Computed values

| formula | symmetry | theory | result |
|---|---|---|---|
| tetragonal CaScPt2 | P4/mmm | DFT-r2SCAN | Ca 3d PDOS at EF (states/eV/Ca atom) 0.31; Sc 3d PDOS at EF (states/eV/Sc atom) 0.53; Pt 5d PDOS at EF (states/eV/Pt atom) 0.16 |
| cubic YbPtSb | F-43m | DFT-r2SCAN | Yb 5d PDOS at EF (states/eV/Yb atom) 0.35; Yb 4f PDOS at EF (states/eV/Yb atom) 3.94; Pt 5d PDOS at EF (states/eV/Pt atom) 0.23; Sb 5s PDOS at EF (states/eV/Sb atom) 0.014; Sb 5p PDOS at EF (states/eV/Sb atom) 0.35 |
| orthorhombic Y4CuGe8 | Pmm2 | DFT-r2SCAN | Y 4d PDOS at EF (states/eV/Y atom) 0.43; Cu 3d PDOS at EF (states/eV/Cu atom) 0.13; Ge 4s PDOS at EF (states/eV/Ge atom) 0.024; Ge 4p PDOS at EF (states/eV/Ge atom) 0.25 |
| tetragonal TiRhPtSn | I-4m2 | DFT-r2SCAN | Ti 3d PDOS at EF (states/eV/Ti atom) 0.45; Rh 4d PDOS at EF (states/eV/Rh atom) 0.29; Pt 5d PDOS at EF (states/eV/Pt atom) 0.16; Sn 5s PDOS at EF (states/eV/Sn atom) 0.006; Sn 5p PDOS at EF (states/eV/Sn atom) 0.13 |
| monoclinic Fe2PdPt6 | C2/m | DFT-r2SCAN | Fe 3d PDOS at EF (states/eV/Fe atom) 0.67; Pd 4d PDOS at EF (states/eV/Pd atom) 0.58; Pt 5d PDOS at EF (states/eV/Pt atom) 0.62 |
| Sr2Ca2Bi2Cu3O10 | I4/mmm | r²SCAN+U | Sr 4d PDOS at EF (states/eV/Sr atom) 0.009; Ca 3d PDOS at EF (states/eV/Ca atom) 0.002; Bi 6s PDOS at EF (states/eV/Bi atom) 0.004; Bi 6p PDOS at EF (states/eV/Bi atom) 0.23; Cu 3d PDOS at EF (states/eV/Cu atom) 0.12; O 2p PDOS at EF (states/eV/O atom) 0.11 |
| tetragonal MnNi12Zn3 | P4/mmm | DFT-r2SCAN | Mn 3d PDOS at EF (states/eV/Mn atom) 0.42; Ni 3d PDOS at EF (states/eV/Ni atom) 0.68; Zn 3d PDOS at EF (states/eV/Zn atom) 0.026 |
| Ca2PdPtSn4 | Amm2 | DFT-r2SCAN | Ca 3d PDOS at EF (states/eV/Ca atom) 0.24; Pd 4d PDOS at EF (states/eV/Pd atom) 0.17; Pt 5d PDOS at EF (states/eV/Pt atom) 0.17; Sn 5s PDOS at EF (states/eV/Sn atom) 0.073; Sn 5p PDOS at EF (states/eV/Sn atom) 0.28 |
| BiP2O7 | P21 | DFT-r2SCAN | Bi 6s PDOS at EF (states/eV/Bi atom) 0.67; Bi 6p PDOS at EF (states/eV/Bi atom) 0.019; P 3p PDOS at EF (states/eV/P atom) 0.025; O 2p PDOS at EF (states/eV/O atom) 0.27 |
| orthorhombic Ca2AuTe | Cmcm | r²SCAN+rVV10 | Ca 3d PDOS at EF (states/eV/Ca atom) 0.36; Au 5d PDOS at EF (states/eV/Au atom) 0.033; Te 5s PDOS at EF (states/eV/Te atom) 0.004; Te 5p PDOS at EF (states/eV/Te atom) 0.054 |
| monoclinic TiAu8Al2 | C2/m | DFT-r2SCAN | Ti 3d PDOS at EF (states/eV/Ti atom) 1.31; Au 5d PDOS at EF (states/eV/Au atom) 0.068; Al 3p PDOS at EF (states/eV/Al atom) 0.24 |
| triclinic EuBiVO5 | P-1 | DFT-r2SCAN | Eu 5d PDOS at EF (states/eV/Eu atom) 0.019; Eu 4f PDOS at EF (states/eV/Eu atom) 2.60; Bi 6s PDOS at EF (states/eV/Bi atom) 0.001; Bi 6p PDOS at EF (states/eV/Bi atom) 0.079; V 3d PDOS at EF (states/eV/V atom) 0.42; O 2p PDOS at EF (states/eV/O atom) 0.034 |